Simulation summary

LAK on r2SCAN geometries gives a Ga atom (neighbours O at 1.85, 1.88 and 1.91 Å; H at 1.57 Å; nearest metal In at 3.18 Å; 1.56 Å from the defect) at an O vacancy holding one H (charge 0; as H on metal; the missing O was bonded to 1 In and 2 Ga; nearest metals Ga at 1.9 Å, In at 2.1 Å, Ga at 2.1 Å, Ga at 3.1 Å and Ga at 3.6 Å) in amorphous oxide of In and Ga in the atomic ratio 1:5 (remark: not checked against measurements; a learned potential made the glass; the isotropic part lacks core polarization; this form is never the stable one in HSE06) an a_iso for ⁶⁹Ga of 245 MHz, a principal value of A(⁶⁹Ga) with the smallest magnitude of 231 MHz, a ⁶⁹Ga hyperfine tensor eigenvalue of second-largest magnitude of 231 MHz and a gallium-69 principal hyperfine parameter A of largest magnitude of 274 MHz.
r2SCAN meta-GGA gives a Ga atom (neighbours O at 1.86, 1.87, 1.92, 1.92 and 2.23 Å; nearest metal Ga at 2.99 Å; 4.56 Å from the defect) at an O vacancy (charge +1; the missing O was bonded to 3 Ga; nearest metals Ga at 1.9 Å, Ga at 2.2 Å, Ga at 2.3 Å, Ga at 3.3 Å and Ga at 3.4 Å) in amorphous Ga2O3 (remark: not checked against measurements; a learned potential made the glass; this method's Ga and In couplings were 30 to 70% too small in two measured radicals; the isotropic part lacks core polarization; this form is never the stable one in HSE06) an a_iso for ⁶⁹Ga of 24.5 MHz, a principal value of A(⁶⁹Ga) with the smallest magnitude of 23.6 MHz, a ⁶⁹Ga hyperfine tensor eigenvalue of second-largest magnitude of 24.2 MHz and a gallium-69 principal hyperfine parameter A of largest magnitude of 25.6 MHz.
LAK on r2SCAN geometries predicts that a Ga atom (neighbours O at 1.87, 1.92, 1.98, 1.99 and 2.06 Å; nearest metal In at 3.00 Å; 4.92 Å from the defect) at an O vacancy (charge +1; the missing O was bonded to 1 In, 1 Ga and 2 Zn; nearest metals Ga at 1.8 Å, In at 2.1 Å, Zn at 2.3 Å, Zn at 2.5 Å and In at 3.6 Å) in a-InGaZnO4 (cooling rate 270 K/ps) (remark: not checked against measurements; a learned potential made the glass; the isotropic part lacks core polarization; this form is never the stable one in HSE06) has an a_iso for ⁶⁹Ga of 74.4 MHz, a principal value of A(⁶⁹Ga) with the smallest magnitude of 71.4 MHz, a ⁶⁹Ga hyperfine tensor eigenvalue of second-largest magnitude of 71.5 MHz and a gallium-69 principal hyperfine parameter A of largest magnitude of 80.3 MHz.
HSE06 on r2SCAN geometries predicts that a Ga atom (neighbours O at 1.83, 1.84 and 1.92 Å; nearest metal Ga at 2.95 Å; 1.56 Å from the defect) with the most spin in its sphere at an O vacancy (charge +1; the missing O was bonded to 2 Ga and 1 Zn; nearest metals Ga at 1.5 Å, Ga at 1.6 Å, Zn at 3.0 Å, Zn at 3.1 Å and Zn at 3.5 Å) in amorphous In-Ga-Zn oxide (In:Ga:Zn = 1:3:6) (remark: not checked against measurements; a learned potential made the glass; this method's Ga and In couplings were 30 to 70% too small in two measured radicals; the isotropic part lacks core polarization; this form is never the stable one in HSE06) has an a_iso for ⁶⁹Ga of 1537 MHz, a principal value of A(⁶⁹Ga) with the smallest magnitude of 1477 MHz, a ⁶⁹Ga hyperfine tensor eigenvalue of second-largest magnitude of 1478 MHz and a gallium-69 principal hyperfine parameter A of largest magnitude of 1655 MHz.